Computed values

HSE06 hybrid DFT gives the (11-20) MnPtGe surface [P-6m2] (10.6 Å thick film) a calculated bandgap energy of 0.00 eV. PET-MAD-S 1.6 (machine-learned potential) gives AgZn2GaTe4 [Pm] a formation energy of -0.41 eV/atom. r2SCAN meta-GGA gives BaSr2Fe2SnO9 [P-3m1] an elastic constant C44 of 87.59 GPa, a largest local magnetic moment (spin contribution) of 3.382 μB, a Poisson's ratio from the Hill-averaged bulk and shear moduli of 0.258, a longitudinal wave velocity of the polycrystalline aggregate of 6.843 km/s, a speed of sound (shear waves, polycrystal) of 3.906 km/s and a Debye temperature (elastic) of 560.4 K. HSE06 hybrid DFT gives a neutral tin vacancy (V(Sn)) in SnGe5 [P-3m1] (36-atom supercell, Ge-rich conditions) (remark: doubtful: it includes the strain energy of another functional's geometry) an E_f of 0.47 eV. DFT-LDA gives cadmium incorporated on the gallium sublattice (Cd(Ga)) (site 5 of 6) in InGa6As6Sb [Cm] (sublattice concentration 1/18) (remark: doubtful: it includes the strain energy of another functional's geometry) an energy of substitution of 0.85 eV. r²SCAN-L gives ZrPt4Hg4 [I4/mmm] a DOS within ~0.4 eV of E_F of 0.624 states/eV per atom. DFT (PBEsol) gives Re substituting for Ti in ilmenite NiTiO3 [R-3] (1 in 8) (remark: not the ground state; doubtful) a calculated occupied-unoccupied gap of 0.114 eV. HSE03 gives the (110) Rb2PbO3 surface [Pnma] (7.9 Å thick film) an E_vac − E_CBM of 2.08 eV. DFT (PBEsol) gives BaSiO3 [P212121] a mean atomic volume of 15.9 A^3/atom. DFT (PBEsol) gives SrCa3Cd4P6 [Cm] a formation energy of -0.73 eV/atom. HSE06 hybrid DFT gives AuGaSe2 [Pna21] a mean atomic volume of 25.6 A^3/atom. r2SCAN meta-GGA predicts that the (010) Hf3Ti2C2N3 surface [Imm2] (8.9 Å thick film) has a surface energy γ of 1.61 J m-2. PET-OMat-S (machine-learned potential) gives ordered CuAl0.5Ga0.5SeTe [C2] a shear modulus (VRH average) of 24.57 GPa, a Young's modulus E in the Hill approximation of 63.91 GPa, an ω_max(Γ) of the simulation cell of 316.4 1/cm, a mixing enthalpy with respect to I212121 CuAlSeTe and I212121 CuGaSeTe of 0.160 meV per atom, a Poisson's ratio from the Hill-averaged bulk and shear moduli of 0.301 and a longitudinal wave velocity of the polycrystalline aggregate of 4.054 km/s. r2SCAN meta-GGA predicts that Ca2CdO3 [Immm] has a conduction-band effective mass of 0.36 m_e. HISS gives the (100) MoPt4 surface [I4/m] (15.5 Å thick film) a work function φ of 5.27 eV. PBEsol+DMFT gives W2Mo5CrN8 [P3m1] a maximum long-time d-shell magnetic moment in the paramagnetic phase of 0.721 μB and a maximum instantaneous local moment of a d shell of 2.030 μB. HSE06 hybrid DFT gives Cu substituting for Ni in SrRuNiSi2 [I-4m2] (1 in 5) a DOS within ~0.4 eV of E_F of 0.295 states/eV per atom. r²SCAN+D4 predicts that the (010) ordered In0.6Ga0.4P0.6Sb0.4 surface [Cm] (8.4 Å thick film) has a calculated bandgap energy of 1.32 eV. HSE06 hybrid DFT gives HfIr2In [I4/mmm] (remark: doubtful: it includes the strain energy of another functional's geometry) a formation energy of -0.84 eV/atom. mBEEF gives Se substituting for Te (next to 2 Be and 2 Zn) in BeZn3Te4 [P-4m2] (1 in 16) (remark: doubtful: it includes the strain energy of another functional's geometry) an energy of substitution of -0.33 eV. SCAN+rVV10 gives a substitutional lithium dopant (Li(B)) (6-fold site) in alpha-boron (sublattice concentration 1/48) a calculated width of the largest electronic gap close to E_F of 0.390 eV and a calculated occupied-unoccupied gap of 0.390 eV. Measurements on undoped B (phase not stated) find a band gap of 1.55 eV (298 K). PBEsol+DMFT gives Cr substituting for Ca in titanite-type CaGe2O5 [C2/c] (1 in 4) a maximum long-time d-shell magnetic moment in the paramagnetic phase of 3.930 μB and a maximum instantaneous local moment of a d shell of 3.969 μB. rev-vdW-DF2 gives ordered LaPdSi1.5Ge0.5 [Amm2] (remark: doubtful: it includes the strain energy of another functional's geometry) a formation energy of -0.83 eV/atom. r²SCAN+D3(BJ) gives HfPt2S2Se4 [P3m1] a cell length a of 3.675 Å and a unit-cell edge length c of 16.81 Å. SevenNet-l3i5 (machine-learned potential) gives Zr3Ti3Ta2N2 [Fmmm] a mean atomic volume of 16.7 A^3/atom. r2SCAN meta-GGA gives hafnium incorporated on the indium sublattice (Hf(In)) in PtIn2 [Fm-3m] (sublattice concentration 1/16) (remark: doubtful) an energy of substitution of -0.55 eV. TASK predicts that a neutral O vacancy in BaMnPtO6 [P312] (27-atom cell) has a net spin magnetic moment per cell of 4.996 μB and a largest local magnetic moment (spin contribution) of 2.920 μB. rVV10 gives a sheet of MnPt3O8 [R-3m] (1 ML) (remark: not the ground state) an IP of 7.34 eV. PET-OMat-S (machine-learned potential) predicts that the (001) surface of MoNi3 [Pmmn] (13.2 Å film) has a surface energy γ of 2.75 J m-2. r²SCAN+D3(BJ)-ATM predicts that Ti substituting for Sn in HfSnS4 [C2/m] (1 in 6) has an energy of substitution of -3.04 eV. optB88-vdW predicts that the (11-20) ordered TaW0.5Mo0.5C2 surface [P3m1] (5.9 Å thick film) has a work function φ of 4.50 eV. r²SCAN+rVV10 predicts that Mn substituting for Zn (site 2 of 3) in Cd3HgZn3Te7 [Cm] (1 in 9) has a calculated width of the largest electronic gap close to E_F of 0.966 eV and a calculated occupied-unoccupied gap of 0.966 eV.